Calculated properties

[DFT-PBEsol] MnS2 (space group Fd-3m): lattice constant a = 9.373 Å
[DFT-PBE] TeSe2 (space group P1) (remark: doubtful: it relaxed to a cell whose proportions differ from the given one's by over 8%): volume = 30.0 Å³/atom
[DFT-PBE] BaFe2TiO6 (space group R3): lattice constant a = 5.389 Å, lattice constant c = 14.47 Å
[RPBE+D3] Bi5SbTe6 (space group P3m1): calculated gap between filled and empty levels = 0.027 eV
[DFT-r2SCAN] ordered Cd0.5Hg0.5Se0.5Te0.5 (11-20) surface (space group P3m1), 11.4 Å film: ionization potential = 5.47 eV
[rev-vdW-DF2] Sn3Ge5S4Se4 (space group Pm), sheet, 1 layer: calculated smallest direct gap = 0.967 eV
[GFN1-xTB (tight binding)] NbWSSe3 (space group P3m1), neutral Nb-on-W antisite defect (Nb_{W}), 24-atom cell (remark: doubtful: it relaxed to a cell whose proportions differ from the given one's by over 8%): density of states within about 0.4 eV of the Fermi level = 0.708 states/eV per atom
[PBE+D3] In2GaP3 (11-20) surface (space group P3m1), 4.1 Å film: ionization potential = 5.38 eV
[DFT-r2SCAN] CoNiSi4 (space group R-3m): lattice constant a = 3.768 Å, lattice constant c = 18.50 Å
[WC] SrCu2Sb2 (110) surface (space group P4/nmm), 6.8 Å film (remark: doubtful: it includes the strain energy of another functional's geometry): surface energy = 0.81 J/m2
[DFT-PBE] BaO2 (space group Pnma), neutral O vacancy defect (v_{O}) (site 1 of 2), 24-atom cell, O-rich: formation energy = 0.66 eV
[DFT-HSE06] C, substitutional F atom (F_{C}) in a sheet, 1 in 32: work function = 4.94 eV